Calculated properties

Task: estimate the r2SCAN ΔSCF on r2SCAN+rVV10 geometries result for a C atom (bonded to 3 H and C; one of 3 alike) of intact adsorbed tBuCOOH on clean Cu(111) surface (surface concentration Γ = 1.14 nm⁻²) (remark: not checked against measurements; the hole is probably overscreened in this small cell).
Answer: core-level C 1s binding-energy shift (relative to C bonded to 3 H and C in gaseous tBuCOOH, a mean over 3 such atoms, after adding the adsorbate-free surface's work function) -0.67 eV and final-state (screening) part of the C 1s shift (relative to C bonded to 3 H and C in gaseous tBuCOOH, a mean over 3 such atoms, after adding the adsorbate-free surface's work function) -1.64 eV

Task: estimate the PBEsol ΔSCF on HSE06 geometries result for a C atom (bonded to 4 Si at 1.79 to 1.86 Å; 2.5 Å from the defect's centre; 1.6 Å into the 4H-SiC from the interface at the Si face (0001) of 4H-SiC) at a C dangling bond (backed by three Si, a C adatom over a second-layer C) with N in place of the C (charge -1; spin moment 1 μB; 0.3 Å into the amorphous SiO2 from the interface at the Si face (0001) of 4H-SiC) in a stack of SiO$_{2}$ on the basal planes of 4H-SiC (remark: atoms' shifts narrowly missed their lab check; one small model of the interface; the mean of any spin-split line; its carriers may lie in a trap of the stack's own; atoms move off their sites).
Answer: ΔE$_{B}$(C 1s) relative to the mean E$_{B}$ inside the 4H-SiC without the defect -1.16 eV

Task: estimate the r2SCAN ΔSCF on r2SCAN+rVV10 geometries result for a C atom (in C6H17HfN2S; bonded to 3 H and C; one of 2 alike) of the adsorbed product of the step O-Hf(NEtMe)3* + H2S → O-Hf(NEtMe)2(SH)* + HNEtMe (earlier: Hf(NEtMe)4 binds at O-H and loses NEtMe as HNEtMe) on hydroxylated α-cristobalite SiO$_{2}$(101) (single silanols, 4.9 OH/nm²) (surface concentration Γ = 0.61 nm⁻²) (remark: not checked against measurements; the product may have lower forms).
Answer: carbon 1s core-electron binding energy shift (ΔCEBE) from the C site with 3 H and one C as bonded neighbours in an isolated TEMAH molecule -0.41 eV, initial-state effect on the C 1s BE shift relative to the C atom bonded to 3 H and C in Hf(NEtMe)4 vapor 0.20 eV and final-state part of the C 1s binding-energy shift vs. C bonded to 3 H and C in gas-phase Hf(NEtMe)4 -0.61 eV

Task: estimate the HSE06 ΔSCF on r2SCAN+rVV10 geometries result for a C atom (in C12H9Co2O6; bonded to 2 C and 2 Co) of reacted dicobalt hexacarbonyl tert-butylacetylene (split into C12H9Co2O6 (on N and Si) and H (on N)) on bare β-Si3N4(0001) (coverage 0.67 per nm²) (remark: not checked against measurements; the surface is metastable, as it has a lower form; other products may be lower).
Answer: core-level C 1s binding-energy shift (relative to C bonded to 2 C and 2 Co in gaseous CCTBA) -0.77 eV